First-principles data

Cd$_{3}$Sc (0001) surface [P6$_{3}$/mmc], 4.9 Å film
functional: optB88-vdW
remark: doubtful: it includes the strain energy of another functional's geometry
surface energy: 1.06 J/m²